Computed values

Q: What does r²SCAN+rVV10 give for tetragonal Ni$_{14}$FeMn (#123)?
A: The average DOS within approximately ±0.4 eV of the Fermi level is 0.926 states/eV per atom, the spin polarization near E$_F$ is -67.96 % and the maximum local spin moment is 3.568 Bohr magnetons.

Q: What does HSE06+D3(BJ) give for a neutral Se vacancy (site 6 of 9) in Pt5Se9Te (P3m1) (60-atom cell)?
A: The average DOS within approximately ±0.4 eV of the Fermi level is 0.163 states/eV per atom.

Q: What does HSE give for $\mathrm{Sn_{Pt}}$ in Pt (1 out of 27)?
A: The average DOS within approximately ±0.4 eV of the Fermi level is 1.076 states/eV per atom.

Task: estimate the GGA-PBEsol result for Zr substituting for Sc (site 2 of 2) in LaYSc6 (P-6m2) (8.33% Zr).
Answer: average DOS within approximately ±0.4 eV of the Fermi level 1.617 states/eV per atom

Q: What does MS-PBEl give for $\mathrm{Si_{Al}}$ (site 1 of 3) in tetragonal Al$_5$In (#123) (1 out of 20)?
A: The average DOS within approximately ±0.4 eV of the Fermi level is 0.401 states/eV per atom.

Task: estimate the vdW-DF-cx result for A15 V3Si (Pm-3n).
Answer: average DOS within approximately ±0.4 eV of the Fermi level 1.262 states/eV per atom

Task: estimate the HSE result for neutral $\mathrm{Ga_{Ge}}$ (site 2 of 3) in tetragonal GaZn$_3$La$_2$Ge$_4$ (#115) (calculated in a cell of 30 atoms).
Answer: average DOS within approximately ±0.4 eV of the Fermi level 0.262 states/eV per atom

Task: estimate the HSE result for tetragonal Al$_2$AgCuPtRhTi$_2$ (#82).
Answer: average DOS within approximately ±0.4 eV of the Fermi level 0.416 states/eV per atom and E$_{mix}$ (ref. Ti$_2$RhPtCu$_2$Al$_2$ and Ti$_2$RhPtAg$_2$Al$_2$, both P$\bar{4}$m2) -0.255 meV atom⁻¹

Q: What does HSE give for monoclinic Pd$_3$SrP (#12)?
A: The average DOS within approximately ±0.4 eV of the Fermi level is 0.335 states/eV per atom.

Q: What does HSE give for neutral $\mathrm{Mo_{i}}$ in tetragonal MoHf$_5$Si$_4$ (#83) (calculated in a cell of 30 atoms)?
A: The average DOS within approximately ±0.4 eV of the Fermi level is 0.331 states/eV per atom.

Task: estimate the HSE result for neutral $\mathrm{V_{Ga}}$ (site 2 of 2) in trigonal Ga$_3$Sc$_9$O$_2$ (#164) (calculated in a cell of 28 atoms).
Answer: average DOS within approximately ±0.4 eV of the Fermi level 0.728 states/eV per atom

Q: What does r²SCAN+rVV10 give for neutral $\mathrm{O_{i}}$ in cubic Zn$_7$Ta (#225) (calculated in a cell of 32 atoms)?
A: The average DOS within approximately ±0.4 eV of the Fermi level is 0.323 states/eV per atom.

Task: estimate the PBEsol+D3 result for purple plague (AuAl2) (Fm-3m).
Answer: average DOS within approximately ±0.4 eV of the Fermi level 0.293 states/eV per atom

Q: What does OFR2 give for a neutral Ta-on-Mo antisite (site 2 of 2) in TaNbMo2S8 (Pmm2) (24-atom cell)?
A: The average DOS within approximately ±0.4 eV of the Fermi level is 0.504 states/eV per atom.

Q: What does HSE give for orthorhombic AgCuZn$_2$ (#74)?
A: The average DOS within approximately ±0.4 eV of the Fermi level is 0.223 states/eV per atom.

Task: estimate the HSEsol result for neutral $\mathrm{V_{Sc}}$ (12-fold site) in tetragonal In$_3$PtSc$_4$ (#123) (calculated in a cell of 32 atoms).
Answer: average DOS within approximately ±0.4 eV of the Fermi level 0.523 states/eV per atom

Q: What does HISS give for orthorhombic MnV$_2$Ti$_2$ (#69)?
A: The average DOS within approximately ±0.4 eV of the Fermi level is 0.557 states/eV per atom.

Q: What does TM give for $\mathrm{Au_{In}}$ in Ni3Sn-type InTi$_3$ (1 out of 6)?
A: The average DOS within approximately ±0.4 eV of the Fermi level is 1.293 states/eV per atom.

Q: What does GGA-PBEsol give for monoclinic SnHgCu$_2$Se$_3$Te (#8)?
A: The average DOS within approximately ±0.4 eV of the Fermi level is 0.172 states/eV per atom.

Task: estimate the r²SCAN result for neutral $\mathrm{Mg_{Ga}}$ in hexagonal Ga$_3$FeMg$_2$ (#194) (calculated in a cell of 36 atoms).
Answer: average DOS within approximately ±0.4 eV of the Fermi level 0.384 states/eV per atom, spin polarization near E$_F$ -31.11 %, cell spin magnetic moment 11.83 Bohr magnetons and maximum local spin moment 2.288 Bohr magnetons

Q: What does LDA give for cubic HfSb (#198)?
A: The average DOS within approximately ±0.4 eV of the Fermi level is 0.395 states/eV per atom.

Q: What does r²SCAN give for Ta2Nb2Mn (I4/mmm)?
A: The average DOS within approximately ±0.4 eV of the Fermi level is 0.839 states/eV per atom.

Task: estimate the r²SCAN-L result for a neutral Sn interstitial in PdAg5Sn2 (P3m1) (32-atom cell) (remark: doubtful: the cell, or its vacuum, may be too small for this result).
Answer: average DOS within approximately ±0.4 eV of the Fermi level 0.326 states/eV per atom

Task: estimate the r²SCAN result for $\mathrm{Co_{Pt}}$ in hexagonal Pt$_2$Ir$_3$La (#191) (1 out of 12).
Answer: average DOS within approximately ±0.4 eV of the Fermi level 0.798 states/eV per atom, spin polarization near E$_F$ -6.50 %, cell spin magnetic moment 1.896 Bohr magnetons and maximum local spin moment 1.934 Bohr magnetons

Task: estimate the BEEF-vdW result for $\mathrm{Y_{Ca}}$ (next to 3 Ag, 6 P and 3 Zn) in trigonal Zn$_2$Ag$_2$Ca$_3$P$_4$ (#164) (1 out of 9).
Answer: average DOS within approximately ±0.4 eV of the Fermi level 0.164 states/eV per atom

Q: What does optB86b-vdW give for $\mathrm{W_{Nb}}$ (site 1 of 3) in monoclinic Nb$_3$Ta$_5$C$_4$ (#8) (16.7% W-doped)?
A: The average DOS within approximately ±0.4 eV of the Fermi level is 0.342 states/eV per atom.

Q: What does GGA-PBEsol give for neutral $\mathrm{Sc_{Sn}}$ (site 1 of 2) in tetragonal Sn$_3$Pt$_{12}$Sc (#123) (calculated in a cell of 32 atoms)?
A: The average DOS within approximately ±0.4 eV of the Fermi level is 0.474 states/eV per atom.

Task: estimate the HSE result for neutral $\mathrm{Al_{Ti}}$ (site 1 of 2) in rhombohedral AlTi$_2$C (#160) (calculated in a cell of 64 atoms).
Answer: average DOS within approximately ±0.4 eV of the Fermi level 0.288 states/eV per atom

Task: estimate the r²SCAN result for neutral $\mathrm{Ru_{Ti}}$ (site 2 of 4) in tetragonal Ru$_2$Ti$_3$ (#123) (calculated in a cell of 40 atoms).
Answer: average DOS within approximately ±0.4 eV of the Fermi level 0.532 states/eV per atom

Q: What does AM05 give for SrNi4O8 (R-3m)?
A: The average DOS within approximately ±0.4 eV of the Fermi level is 0.687 states/eV per atom, the spin polarization near E$_F$ is 41.82 % and the maximum local spin moment is 0.873 Bohr magnetons.

Q: What does LDA give for neutral $\mathrm{Ag_{Ti}}$ (next to 8 Al, 2 Ni and 2 Ti) in orthorhombic Al$_6$AgNiTi$_4$ (#44) (calculated in a cell of 24 atoms)?
A: The average DOS within approximately ±0.4 eV of the Fermi level is 0.713 states/eV per atom.

Q: What does r²SCAN give for orthorhombic Sn$_4$AuSb$_3$ (#31)?
A: The average DOS within approximately ±0.4 eV of the Fermi level is 0.154 states/eV per atom.